Computed values

We ran PBEsol on ordered KTa₀.₅Nb₀.₅O₃ (Pm, No. 6) (-2.25% biaxial strain in the (001) plane) and found that its volume is 13 Å³ per atom. We ran LDA on TiSSe (P-3m1) (on the lattice of HfSSe) and found that its density of states within about 0.2 eV of the Fermi level is 0.316 states/eV per atom. We ran PBE on a 2D sheet of CoF₂ and found that its net moment is 1.0 μB per atom. We ran LDA on beta-InGaO₃ (at 10 GPa) and found that its mean electron mass is 0.21 electron masses. We ran vdW-DF on ordered Sn₀.₄Ge₀.₆Se (C2/m, No. 12) and found that its energy of formation is -0.4 eV per atom. When BaMg₃Al₂Nb₂O₁₂ (I4mm, No. 107) is calculated with PBEsol, the lowest optical phonon at the zone centre (negative if imaginary) is -175.9 cm⁻¹. When ScBN₂ (Pmm2, No. 25) (on the lattice of AlBN2) is calculated with optB88-vdW, the density of states within about 0.4 eV of the Fermi level is 0.104 states/eV per atom. When BaSnHf2O6 (Amm2) is calculated with PBE (remark: doubtful), the mean electron mass is 1.16 electron masses. When ordered Ba₀.₅Sr₀.₅ZrO₃ (R3m, No. 160) is calculated with rigid-ion Morse (force field) (remark: doubtful), the bulk modulus is 181 GPa. We ran r2SCAN on CrVMoO₇ (P-1, No. 2) and found that its net moment is 0.3 μB per atom. When ordered Si₀.₅Ge₀.₂₅Sn₀.₂₅ (Pmm2, No. 25) (-2.4% biaxial strain in the (001) plane) is calculated with GFN1-xTB (tight binding), the volume is 24 Å³ per atom. When FePdNi2 (Pmm2) (+2.25% shear strain between [010] and [100]) is calculated with PBEsol, the mean distance to the nearest neighbour is 2.489 Å, the shortest distance from Ni to its first shell of neighbours is 2.444 Å and the longest distance from Ni to its first shell of neighbours is 2.672 Å. We ran LDA on MgHgZnTe₃ (Imm2, No. 44) (remark: doubtful: it includes the strain energy of another functional's geometry) and found that its energy of formation is -0.4 eV per atom. We ran PET-OMat-S+D3(BJ) (machine-learned potential) on ordered BiAsSe₁.₅Te₁.₅ (Cm, No. 8) (remark: without LO-TO splitting) and found that its top optical phonon is 229 cm⁻¹. When ordered ZnS₀.₅Se₀.₅ (P-4m2, No. 115) (+1% biaxial strain in the (001) plane) is calculated with PBE, the volume is 22 Å³ per atom. We ran PBEsol on L12 MgAg₃ (+1.5% biaxial strain in the (001) plane) (remark: without LO-TO splitting) and found that its top optical phonon is 226 cm⁻¹. We ran PBEsol on BaAl₂HfO₆ (I-42m, No. 121) and found that its volume is 11 Å³ per atom. We ran PBE on C₃Si (R3m, No. 160) and found that its volume is 8 Å³ per atom. We ran PBEsol on AlIn3PSb3 (R3m) (on the lattice of AlIn3AsSb3) and found that its bulk modulus is 43 GPa. When ordered CoGe₀.₂₅Si₀.₇₅ (R3, No. 146) (at 5 GPa) is calculated with PET-MAD-S 1.6 (machine-learned potential), the volume is 11 Å³ per atom. We ran r2SCAN on ordered Zr₀.₂₅Ti₀.₇₅Si₂ (Amm2, No. 38) (-0.75% uniaxial strain along [100]) and found that its lattice constant a is 7.122 Å, its lattice constant b is 3.582 Å, its lattice constant c is 13.92 Å, its density is 4.298 g/cm³, its mean distance to the nearest neighbour is 2.497 Å and its shortest distance from Si to its first shell of neighbours is 2.356 Å. We ran optB88-vdW on RuSi₂ (Fm-3m, No. 225) and found that its volume is 15 Å³ per atom. When YScGa₂N₄ (R-3m, No. 166) is calculated with PBEsol, the elastic Debye temperature is 516.8 K. We ran PBE on BiTaSe₄ (I4₁/amd, No. 141) and found that its energy relative to the Cmmm structure is -117.7 meV/atom.